DFT results

DFT (PBEsol) run on TiO2 (P3121), on the lattice of GeO2 finished: average distance from each atom to its closest neighbor = 1.802 Å, mean bond length between the Ti site and its 4 nearest neighbours = 1.805 Å
DFT (PBEsol) run on trigonal lithium niobate, -3% uniaxial strain along [11-20], other dimensions held finished: average distance from each atom to its closest neighbor = 1.897 Å, shortest Nb–X distance (X in the first shell) = 1.868 Å, longest Nb–neighbour distance in the first coordination sphere = 2.138 Å
r2SCAN meta-GGA run on alpha-vanadium pentoxide (Pmmn), +3% biaxial strain in the (100) plane, other dimensions held finished: average distance from each atom to its closest neighbor = 1.702 Å, shortest O–X distance (X in the first shell) = 1.589 Å, longest O–neighbour distance in the first coordination sphere = 2.090 Å
DFT (PBE) run on molybdenum disulfide (MoS2), two-dimensional crystal, -1% biaxial strain in its plane finished: average distance from each atom to its closest neighbor = 2.413 Å, distance between the outermost atomic planes = 3.482 Å, shortest Mo–X distance (X in the first shell) = 2.386 Å, longest Mo–neighbour distance in the first coordination sphere = 2.753 Å
DFT (PBEsol) run on B32 LiGa (remark: doubtful) finished: average distance from each atom to its closest neighbor = 2.689 Å, a-axis lattice constant = 6.209 Å, mean bond length between the Ga site and its 8 nearest neighbours = 2.689 Å; vs experiment: a = 6.208 Å (NaTl type (B32))
DFT (PBE) run on cubic perovskite neodymium aluminate, on the lattice of GdAlO3 finished: average distance from each atom to its closest neighbor = 2.023 Å, mean bond length between the Nd site and its 12 nearest neighbours = 2.642 Å
r²SCAN+D3(BJ) run on monoclinic BiSbS3 (C2/m), on the lattice of BiSbSe3 finished: average distance from each atom to its closest neighbor = 2.545 Å, average S-site bond length (first coordination sphere) = 2.607 Å
DFT (PBE) run on rhombohedral PbSnSbBi (R3m), at 1.5 GPa (remark: doubtful) finished: average distance from each atom to its closest neighbor = 3.127 Å, shortest Bi–X distance (X in the first shell) = 3.202 Å
DFT (PBE) run on rhombohedral ordered In0.25Al0.75As (R3m), +1.6% biaxial strain in the (0001) plane, other dimensions held finished: average distance from each atom to its closest neighbor = 2.516 Å, shortest In–X distance (X in the first shell) = 2.625 Å, longest In–neighbour distance in the first coordination sphere = 2.687 Å
DFT-LDA run on BaMnSO2 (P4/mmm), on the lattice of SrMnSO2 finished: average distance from each atom to its closest neighbor = 2.146 Å, mean bond length between the Ba site and its 12 nearest neighbours = 2.883 Å
r²SCAN+D3(BJ) run on trigonal SnNbS4 (P3m1), on the lattice of SnPtS4 finished: average distance from each atom to its closest neighbor = 2.529 Å, mean bond length between the Nb site and its 6 nearest neighbours = 2.513 Å
DFT (PBE) run on tetragonal Mg5Cd2O7 (I4/mmm), +3% biaxial strain in the (001) plane, other dimensions held finished: average distance from each atom to its closest neighbor = 2.136 Å, shortest Cd–X distance (X in the first shell) = 2.300 Å, longest Cd–neighbour distance in the first coordination sphere = 2.353 Å
DFT-LDA run on cubic ordered HgTe0.75Se0.25 (P-43m), on the lattice of Cd4Te3Se finished: average distance from each atom to its closest neighbor = 2.696 Å, mean bond length between the Hg site and its 4 nearest neighbours = 2.739 Å
DFT (PBEsol) run on Ni2AuAg (Pmm2), -3% uniaxial strain along [100], other dimensions held finished: average distance from each atom to its closest neighbor = 2.635 Å, shortest Ag–X distance (X in the first shell) = 2.635 Å, longest Ag–neighbour distance in the first coordination sphere = 2.699 Å
DFT (PBE) run on monoclinic Ru6PdNiSi4 (Pm), -2.25% biaxial strain in the (001) plane, other dimensions held finished: average distance from each atom to its closest neighbor = 2.409 Å, shortest Ni–X distance (X in the first shell) = 2.427 Å, longest Ni–neighbour distance in the first coordination sphere = 2.826 Å
DFT (PBEsol) run on KAg2Cl3 (Immm), on the lattice of KNa2Cl3 finished: average distance from each atom to its closest neighbor = 2.754 Å, mean bond length between the Ag site and its 6 nearest neighbours = 2.848 Å
rev-vdW-DF2 run on GaBAsSb (R3m), on the lattice of GaBPSb finished: average distance from each atom to its closest neighbor = 2.220 Å, mean bond length between the As site and its 3 nearest neighbours = 1.978 Å
DFT (PBEsol) run on SiS2, sheet finished: average distance from each atom to its closest neighbor = 2.155 Å, distance between the outermost atomic planes = 2.714 Å, a-axis lattice constant = 3.349 Å, mean bond length between the Si site and its 4 nearest neighbours = 2.155 Å
DFT (PBEsol) run on hexagonal LiVNCl (P-6m2), on the lattice of LiNbNCl finished: average distance from each atom to its closest neighbor = 2.225 Å, mean bond length between the V site and its 6 nearest neighbours = 2.259 Å
r²SCAN+D3(BJ) run on monoclinic zirconium tetrachloride (ZrCl4) (P2/c) (remark: doubtful) finished: average distance from each atom to its closest neighbor = 2.393 Å
DFT (PBEsol) run on 4H-zinc sulfide, +1.6% biaxial strain in the (10-10) plane, other dimensions held finished: average distance from each atom to its closest neighbor = 2.338 Å, shortest Zn–X distance (X in the first shell) = 2.337 Å, longest Zn–neighbour distance in the first coordination sphere = 2.351 Å
DFT (PBEsol) run on trigonal Sn2GeSeTe2 (P3m1), +1% biaxial strain in the (0001) plane, other dimensions held finished: average distance from each atom to its closest neighbor = 2.940 Å, shortest Te–X distance (X in the first shell) = 2.896 Å, longest Te–neighbour distance in the first coordination sphere = 3.262 Å
DFT (PBEsol) run on hexagonal Mn3Sn (P63/mmc), +1% biaxial strain in the (0001) plane, other dimensions held finished: average distance from each atom to its closest neighbor = 2.508 Å, shortest Mn–X distance (X in the first shell) = 2.439 Å, longest Mn–neighbour distance in the first coordination sphere = 2.982 Å
DFT (PBEsol) run on Ta2As3P (Cm), +2% uniaxial strain along [001], other dimensions held finished: average distance from each atom to its closest neighbor = 2.576 Å, shortest As–X distance (X in the first shell) = 2.426 Å, longest As–neighbour distance in the first coordination sphere = 2.986 Å